Simulation summary

Si(100)-(2×1) with one Si–OH and one Si–H on every dimer (same-side OH ordering along the row), reaction O-H* + Ta(NMe2)5 → O-Ta(NMe2)4* + HNMe2 (first ligand exchange), slab area 1.18 nm² per cell by RPBE//r²SCAN+rVV10 (remark: r2SCAN+rVV10 missed its lab check on barriers) => activation energy from the adsorbed state 0.13 eV, transition-state energy relative to the separated reactants 1.49 eV, transition-state energy relative to the adsorbed products 1.27 eV, overall barrier height including desorption, max(E$_{j}$ − E$_{i}$) over all states i and later states j 1.49 eV
α-cristobalite SiO$_{2}$(101) with a single-silanol surface concentration of 4.9 × 10¹⁴ cm⁻², reaction O-H* + Ge(OEt)4 → O-Ge(OEt)3* + EtOH (first ligand exchange), slab area 1.63 nm² per cell by HSE06-D3(BJ)//r²SCAN+rVV10 (remark: r2SCAN+rVV10 missed its lab check on barriers) => activation energy from the adsorbed state 0.99 eV, transition-state energy relative to the separated reactants -0.42 eV
Ge(111):H (1 H per top Ge), etch step (*Ge)GeH2F + HCl(g) → *GeH + GeH2ClF(g) (HCl breaking the last Ge-Ge back bond), supercell cross-section 1.25 nm² by HSE06-D3(BJ)//r²SCAN+rVV10 (remark: r2SCAN+rVV10 missed its lab check on barriers) => activation energy from the adsorbed state 1.53 eV, transition-state energy relative to the separated reactants 1.18 eV, transition-state energy relative to the adsorbed products 1.46 eV